r2SCAN+rVV10 run on triclinic GdZnI₅ (P1̄, #2) (remark: the magnetic order is undecided) finished: net spin moment = 0.00 μ_B/atom
r2SCAN+U run on rhombohedral Co₄Sb₂O₇ (R3m, #160) finished: net spin moment = 0.00 μ_B/atom
r2SCAN meta-GGA run on Ca2Mn3Fe (C2) finished: net spin moment = 0.00 μ_B/atom
r2SCAN+rVV10 run on orthorhombic potassium cyanide (Imm2, #44) finished: net spin moment = 0.00 μ_B/atom
r2SCAN meta-GGA run on monoclinic Sr₂IrNbO₆ (C2/m, #12) finished: net spin moment = 0.00 μ_B/atom
r2SCAN meta-GGA run on orthorhombic CsPtTl (Pnma, #62) finished: net spin moment = 0.00 μ_B/atom
DFT (PBE) run on LiPt (P213) finished: net spin moment = 0.00 μ_B/atom
HSEsol run on orthorhombic CuAlSnS₄ (P222, #16) finished: net spin moment = 0.00 μ_B/atom